{"compound": "F-43m phase of SiGe with Mg-for-Ge substitution at 6.25% of the Ge positions (doping level 1.5×10²¹ cm⁻³)", "system": "ordered alloy supercell, periodic charge-neutral doping, pristine r2SCAN lattice constants, SOC not included", "method": "r²SCAN", "remark": "not checked against measurements", "EV(doped) − EV(undoped) with the host cores aligned [eV]": 0.433, "spectral weight PKm(k) of the valence band edge state [%]": 74, "proportion of the VBM wavefunction residing on Mg [%]": 3.0, "conduction-band shift ΔEc relative to the undoped crystal, aligned at the host cores [eV]": 0.154, "spectral weight retained by the conduction band edge [%]": 94, "atom-projected weight of Mg at the conduction band edge EC [%]": 0.9}
{"compound": "the reaction Rh(CH2CHCH2)(CO)2* → Rh(CH2CHCH2)(CO)* + CO* on Rh(211) precovered with 1.9 CH2CHCH2 per nm²", "system": "1.07 nm² cell", "method": "rev-vdW-DF2", "remark": "this method missed its lab check on clean surfaces' barriers; the layer rearranges into a higher form than its reference, and a lower one may exist", "forward activation barrier from the adsorbed reactant [eV]": 0.24, "transition-state level on the energy profile, with the gas-phase reactant as zero [eV]": -3.31, "transition-state destabilisation relative to the clean surface, both energies referenced to the gas (positive = less stable) [eV]": 0.88}
{"compound": "clean Pt(111)", "system": "O atom (in C5MoO5; bonded to C; O-C 1.16 Å; one of 3 alike) of reacted Mo(CO)6 (split into C5MoO5 (on Pt) and CO (on Pt)), surface concentration Γ = 0.94 nm⁻²", "method": "RPBE ΔSCF on r²SCAN+rVV10 geometries", "remark": "its lab check passed, but had no case like this; other products may be lower", "EB(O 1s) (EF = 0, calibrated to one experimental line) [eV]": 530.99}
{"compound": "β-Si₃N₄(0001) surface with 6.0 NH₂/nm² and 6.0 NH/nm²", "system": "reaction N-H* + N-Ga(NH2)2* → (N)2Ga(NH2)* + NH3 (condensation; following N-H* + GaMe3 → N-GaMe2* + CH4 and then N-GaMe2* + NH3 → N-GaMe(NH2)* + CH4 and then N-GaMe(NH2)* + NH3 → N-Ga(NH2)2* + CH4; the grafted Ga is bonded to one N and one NH2 of the surface), periodic cell with a 1.50 nm² cross section", "method": "r²SCAN+rVV10", "remark": "the saddle covers only part of the step; so low a frequency is only rough", "transition-state ν_imag (lower bound) [cm-1]": 165}
{"compound": "reaction MoH2Cp2* + H* → MoH2(Cp)* + CpH* on Mo(110)", "method": "RPBE//rev-vdW-DF2", "remark": "an adsorbate's ring lies on the surface, and has nearly left its metal; the saddle is only one stage's, and another may be higher; the barrier may be far too high, as the path may not begin at the reactant's lowest pose; DFT didn't follow the whole path", "energy barrier measured from the isolated adsorbed reactants [eV]": 0.86}
{"compound": "wurtzite AlN with B on 4.17% of the cation sites and Gd on 4.17% of the cation sites", "system": "stress-free, one quasi-random Al44B2Gd2N48 cell, lowest unconstrained path found for polarization reversal in 48 formula units", "method": "HSE06 on r²SCAN+rVV10 geometries", "remark": "not checked against measurements", "polarization reversal barrier [meV per formula unit]": 72.7}
{"compound": "hydroxylated α-Al2O3(1-102), with 4.1 terminal OH and 4.1 bridging OH per nm²", "system": "etch step *Al + *OH + HF(g) + H2O(g) → *Al-F + H2O(g) + H2O(g) (HF turning OH into H2O, with H2O as the proton's relay), 1.22 nm² cell", "method": "r²SCAN+rVV10", "E_HOMO − E_vac of the slab before reaction [eV]": -6.54, "energy of the lowest unoccupied state of the initial slab, referenced to vacuum [eV]": -1.35, "top of the slab's occupied states relative to vacuum at the end of the step, with any evolved gas removed [eV]": -6.80, "lowest unoccupied energy level of the slab relative to vacuum after the reaction step and removal of any gaseous product [eV]": -1.60}
{"compound": "H-covered Au(100) at a coverage of 8.9 H atoms/nm², starting from the clean surface", "system": "reaction 1/2 H2(g) → H(surface), lateral cell area of 1.34 nm²", "method": "rev-vdW-DF2//r²SCAN+rVV10", "remark": "r2SCAN+rVV10 missed its lab check", "avg. reaction energy, zero to current coverage [eV]": 0.11, "interval-averaged reaction energy (coverage from 5.9/nm² to the current coverage) [eV]": 0.20}
{"compound": "manganese cluster containing 3 atoms, supported on copper(100)", "system": "most stable cluster geometry obtained, surface reaction not included", "method": "RPBE", "remark": "the same calculation in r2SCAN+rVV10 missed its lab check", "−E_form per atom of the adsorbed cluster, relative to isolated adatoms (positive = stable) [eV]": 0.26, "adatom detachment energy (one atom, final state an isolated adatom) [eV]": 0.41, "Eb = (E_slab + n E_atom − E_cluster/slab)/n [eV]": 2.41}
{"compound": "clean (100) surface of silicon with p(2×2) ordering of buckled dimers", "system": "N atom (bonded to 2 C and Zr, and to Si of the surface; one of 2 alike) of intact adsorbed Zr(NEtMe)4, surface concentration Γ = 0.42 nm⁻²", "method": "PBEsol ΔSCF on r²SCAN+rVV10 geometries", "remark": "its lab check passed, but had no case like this; partly dissociated, with a bond stretched by over 18%", "binding energy Eb of the nitrogen 1s level with respect to the vacuum level of the surface without adsorbates (calibrated to one measured line) [eV]": 404.19}
{"compound": "HfZrO₄", "space_group": "Pc", "system": "La–Sc complex (La_Zr–Sc_Hf), polar orthorhombic phase, Hf and Zr in alternate (001) planes, charge -1, spin 1/2, about C1 symmetry, nucleus: O with 1 O at 2.09 Å, 1 Sc at 2.09 Å, 1 Zr at 2.09 Å and 1 La at 2.31 Å, with the most spin", "method": "r²SCAN on HSE06 geometries", "remark": "this charge is never the stable one", "¹⁷O NQCC [MHz]": -8.45, "Voronoi spin population of the atom [electrons]": 0.510}
{"compound": "amorphous Ga-Zn-O with Ga:Zn = 5:1", "system": "H atom (of a hydroxyl; nearest O at 1.005 and 1.61 Å; its O has Ga at 1.96 Å (which has 5 O), Ga at 1.97 Å (5 O)) at interstitial H (charge +1; as a hydroxyl; nearest metals Ga at 2.3 Å, Ga at 2.4 Å, Ga at 2.5 Å, Ga at 2.6 Å and Ga at 3.4 Å)", "method": "r²SCAN", "remark": "such values missed their lab check, which had only other elements; a learned potential made the glass; includes a lasting rearrangement of the glass", "quadrupolar coupling C_Q(²H) [MHz]": 0.178, "η (EFG)": 0.19}